compound & symmetry & case & theory & remark & result \\
\hline
Cu & Fm$\bar{3}$m & isolated [110] nanowire with a diameter of 0.63 nm, made, 7 atoms per unit cell, T = 300 K, transport along the wire axis & r2SCAN & not checked against measurements & Sharvin conductance at a Fermi-level offset of -0.2 eV 4.99 G₀; Sharvin conductance at a Fermi-level offset of -0.1 eV 5.55 G₀; Sharvin conductance at a Fermi-level offset of +0.1 eV 6.00 G₀; Sharvin conductance at a Fermi-level offset of +0.2 eV 5.96 G₀ \\
Nb & Im$\bar{3}$m & Zn_Nb at the unstable stacking fault along the 1/2[1$\bar{1}$1] slip path on (110) & RPBE on r2SCAN geometries & not checked against measurements & E$_{seg}$ at the site nearest the fault plane, negative for binding -0.030 eV \\
bare TiN(100) & - & Co atom (bonded to 4 C, and to N and Ti of the surface) of intact adsorbed CoCp(CO)2, coverage 0.86 per nm² & r2SCAN+rVV10 & partly dissociated, with a bond stretched by over 18% & shortest Co-C bond distance 1.73 Å; distance from Co to its farthest bonded C neighbor 2.25 Å; Co(adsorbate)-N(surface) bond distance 1.93 Å; Co(adsorbate)-Ti(surface) bond distance 2.69 Å; vertical distance above the highest heavy atom of the adsorbate-free surface 1.8 Å \\
monoclinic HfO2 & P21/c & interstitial B, charge -2, spin 1/2, about C1 symmetry, nucleus: Hf with 7 O at 2.05 to 2.24 Å, 4.72 Å from the atom with the most spin & PBEsol on HSE06 geometries & hardly checked against measurements for such a metal; this charge is never the stable one; the orbital term is left out, and may be large; the isotropic part lacks core polarization & A$_{iso}$(¹⁷⁷Hf) 20.7 MHz; axial hyperfine constant b of hafnium-177 with A∥ = a + 2b 1.54 MHz \\
surface reaction SiH(CH$_3$)$_2$_ads → Si(CH$_3$)$_2$_ads + H_ads on single-crystal Ir(111) & - & - & r2SCAN+rVV10//rev-vdW-DF2 & the same calculation in rev-vdW-DF2 missed its lab check; no saddle was found on the path & top of the proposed energy profile, referenced to the adsorbed reactant 0.00 eV \\
native oxide of tungsten, modeled as amorphous WO$_3$ with 4.1 OH per nm² & - & bis(dimethylamino)dimethylsilane adsorbed, in-plane cell area 1.46 nm² & transition-state theory on ωB97M-V//r2SCAN+rVV10 & not checked against measurements; one patch of a glass that a learned potential made & activation energy for molecular desorption from the Arrhenius equation at 250 °C 1.11 eV; log10 of the rate constant for non-dissociative desorption in s⁻¹ at 150 °C 7.9; log10 of the rate constant for non-dissociative desorption in s⁻¹ at 250 °C 10.5; log10 of the rate constant for non-dissociative desorption in s⁻¹ at 350 °C 12.2 \\
fcc Rh(100) with a single Al adatom per supercell & - & simulation cell covering 116 Å² of surface & r2SCAN & - & average interfacial Rh-Al bond length (added atoms to substrate) 2.43 Å \\
the reaction SiI2CH3* → CH3* + SiI2* on Si-terminated hexagonal MoSi2(10-11) & - & - & r2SCAN+rVV10//rev-vdW-DF2 & the same calculation in rev-vdW-DF2 missed its lab check; the surface itself rearranges & barrier height from the adsorbed reactant to the transition state 1.86 eV \\
a-SiO$_2$ slab with 4.1 surface OH per nm² & - & reaction [C6H4N3]* + Ru(tmm)(CO)3 → [C6H4N3]Ru(tmm)(CO)2* + CO (Ru(tmm)(CO)3 = tricarbonyl(trimethylenemethane)ruthenium) at a full inhibitor layer of benzotriazole (bound by benzotriazole + OH* → C6H4N3* + H2O; 2.1 per nm²), less one molecule per cell,, A = 1.45 nm², P = 10 Pa & transition-state theory on r2SCAN+rVV10 & not checked against measurements; a lower path may exist; an unconfirmed saddle; one patch of a glass that a learned potential made; the reference layer relaxed to a lower form; the slab has a lower form; with estimated vibrations & log₁₀ of the net reaction rate per surface site (s⁻¹) at 150 °C, side reactions ignored -18.6; log₁₀ of the net reaction rate per surface site (s⁻¹) at 250 °C, side reactions ignored -15.2; log₁₀ of the net reaction rate per surface site (s⁻¹) at 350 °C, side reactions ignored -12.9 \\
CH$_3$CC* + O* -> CH$_2$CC* + OH* on Ni (111) & - & - & rev-vdW-DF2 & this method missed its lab check & reaction barrier referenced to the separately adsorbed reactants 1.24 eV \\
IrAl & Pm-3m & free-standing 1.33 nm diameter [111] nanowire, 54 atoms per repeat, as Al27Ir27 & PBEsol on rescaled r2SCAN geometries & not checked against measurements & E − E$_{bulk}$ per atom at 0 K 0.637 eV/atom; excess energy normalized by the nominal surface area at 0 K 2.54 J m⁻² \\
aqueous [CuO(H$_2$O)$_4$]⁺ ion & - & square pyramidal, triplet & B3LYP-D4/C-PCM with no outer waters & - & Cu–O$_{oxo}$ distance 1.853 Å; min. Cu–water bond length 2.031 Å; d$_{max}$(Cu–OH2) 2.269 Å \\
MgF$_2$(110) facet & - & reaction Mg* + 2 F* + Al(CH3)3(g) → Mg vacancy + MgF(CH3)(g) + AlF(CH3)2(g) at a top Mg atom (originally bonded to 5 F), 1.58 nm² slab cell & ωB97M-V//r2SCAN+rVV10 & r2SCAN+rVV10 missed its lab check on which materials etch & total reaction energy per atom removed 5.80 eV \\
O vacancy near the interface of HfO$_2$/SiO$_2$ on Si(001) & - & 0.3 Å into the Si from interface 1, the upper (001) face of Si against SiO2, total charge 0, reaction: among the atoms of Si-Si + HCl, a step that breaks Si-Si, Hf-Cl and O-H and forms Si-H, Si-Cl and Si-H & r2SCAN + transition-state theory with a kT/h prefactor & one path at one site in one model; a more direct path may be much lower; an end point may not be fully relaxed; more than one step, with one saddle converged; not checked against measurements & log10(k$_f$/s⁻¹) with zero-point energy correction at 125 °C -8.3; log10(k$_f$/s⁻¹) with zero-point energy correction at 400 °C 0.6 \\
AlRh & Pm$\bar{3}$m & substitutional Sc on the Al sublattice at an anti-phase boundary on (110), 1/2[1$\bar{1}$1] shift, after a sideways translation away from the ideal geometry & PBEsol on r2SCAN geometries & not checked against measurements & E$_{seg}$ at the site nearest the fault plane, negative for binding -0.027 eV \\
Mo(CO)6 adsorbed on Mo(110) & - & - & rev-vdW-DF2 & this method missed its lab check & adsorption energy ΔE$_{ads}$ (exothermic negative) -4.69 eV; formation energy ΔE$_f$ with respect to solid molybdenum and gaseous CH$_4$, H$_2$O and H$_2$ 6.74 eV \\
amorphous In-Ga-Zn oxide (In:Ga:Zn = 2:1:2) & - & O atom (bonded to 2 Ga and 2 Zn; 3.02 Å from the defect) at an O vacancy (charge 0; the missing O was bonded to 3 In and 1 Ga; nearest metals Ga at 1.6 Å, In at 1.9 Å, In at 2.4 Å, In at 2.4 Å and Ga at 3.5 Å) & HSE06 on r2SCAN geometries & such values missed their lab check; a learned potential made the glass & ¹⁷O quadrupole coupling constant (C_Q) 2.57 MHz \\
rutile TiO$_2$ with 1 Ti replaced by Si in a supercell of 8 formula units & - & film orientation: (001), biaxial strain: -2%, space group: C2/m, axes: ideal rutile cell with a ≤ b & PBEsol on r2SCAN+rVV10 geometries & this method missed its lab check & ε$_∞$ along a 6.97; bb component of the electronic dielectric tensor 6.97; electronic (ion-clamped) permittivity along c 8.01 \\
clean NiAl(110) & - & surface Ni atom (bonded to 6 Al and 4 Ni, and to Br of the adsorbate; 0.2 Å below the adsorbate-free surface's top heavy atom; one of 2 alike) beside adsorbed atomic Br, θ = 1.08 nm⁻² & RPBE ΔSCF on r2SCAN+rVV10 geometries & its lab check passed, but had no case like this & BE(Ni 2p3/2) relative to the Fermi edge with single-line experimental calibration 852.49 eV; E$_B$(Ni 2p3/2) − E$_B$(substrate Ni 2p3/2) -0.38 eV \\
the reaction MoCl5* + SiI3* → MoCl4* + SiClI3* on Si-terminated Mo3Si(110) & - & - & optB88-vdW//rev-vdW-DF2 & this method puts whole depositions too far uphill & reaction energy with each species adsorbed separately -0.22 eV \\
SiMe3Cl adsorbed on bare Si0.5Ge0.5(100), with buckled dimers (p(2×2)) & - & coverage 0.82 per nm², intact & rev-vdW-DF2//r2SCAN+rVV10 & the same calculation in r2SCAN+rVV10 missed its lab check; one random arrangement of the alloy; at best metastable, as a reacted form is lower in r2SCAN+rVV10 & adsorbate binding energy E$_b$ (more negative = stronger binding) -0.59 eV \\
dissociation of CH$_2$CH* into C$_2$H$_2$* and H* on the Si-terminated TiSi(210) surface (lattice parameters b < c < a) & - & - & RPBE//rev-vdW-DF2 & - & barrier height from the adsorbed reactant to the transition state 0.88 eV \\
wurtzite AlN with Gd on 33.3% of the cation sites & - & (0001) film at -2% biaxial strain, one quasi-random Al32Gd16N48 cell, single domain & LDA & not checked against measurements & elastic constant C$_{11}$ 245 GPa; elastic constant C$_{12}$ 135 GPa; elastic constant C$_{13}$ 132 GPa; elastic constant C$_{33}$ 262 GPa; elastic constant C$_{44}$ 50 GPa \\
the gas-phase ion-pair formation e⁻ + Al(nBu)Cl2 → AlCl2⁻ + nBu⁺ (rearranged) + e⁻ & - & - & B2GP-PLYP-D3(BJ)//ωB97X-D3(BJ) & not checked against measurements & reaction threshold energy from thermochemistry at 0 K 8.16 eV \\